Computed values

At the hybrid DFT (HSE06) level, AuBiO₄ (I-4, tetragonal) shows a volume of 16 Å³ per atom.

At the DFT (r2SCAN) level, Mn₅Ni (P-62m, hexagonal) shows a volume of 10 Å³ per atom.

According to DFT (LDA), CrB-type YSi (Cmcm) (-0.8% uniaxial strain along [100]) has a volume of 21 Å³ per atom.

At the DFT (PBEsol) level, Li₂ScO₆I (R-3, rhombohedral) (under 8 GPa) shows a volume of 10 Å³ per atom.

At the hybrid DFT (HSE06) level, Zn₄NiAu (P4/mmm, tetragonal) shows a volume of 14 Å³ per atom.

According to optB88-vdW, BeLiVO₄ (I-4, tetragonal) (under biaxial strain of +1.5% in the (100) plane) has a volume of 11 Å³ per atom.

According to DFT (PBEsol), CsSnTeS₂ (P1, triclinic) has a volume of 35 Å³ per atom.

According to rVV10, Ca₂FeCo₃Si₄ (C222, orthorhombic) has a volume of 15 Å³ per atom.

According to SOGGA, BaMgTe₂ (Cmcm, orthorhombic) has a volume of 35 Å³ per atom.

At the PBEsol+D3 level, LiH3S2 (C2/m) shows a volume of 15 Å³ per atom.

At the DFT (r2SCAN) level, Cs2MgI2Cl2 (I4/mmm) (-2.25% uniaxial strain along [100]) shows a volume of 37 Å³ per atom.

At the DFT (LDA) level, TiSn₃Te₈ (P2/m, monoclinic) shows a volume of 29 Å³ per atom.

At the DFT (PBEsol) level, Cs₂MoOF₅ (I4mm, tetragonal) (under biaxial strain of -3.6% in the (001) plane) shows a volume of 20 Å³ per atom.

According to PET-OMat-S (machine-learned potential), MgCd₄TeS₄ (Imm2, orthorhombic) has a volume of 27 Å³ per atom.

At the r2SCAN+SOC level, Ca2BiSb2 (Immm) shows a volume of 31 Å³ per atom.

At the DFT (r2SCAN) level, In₄AsP₃ (Pm-3m, cubic) (+2% strain applied along the [110] axis) shows a volume of 21 Å³ per atom.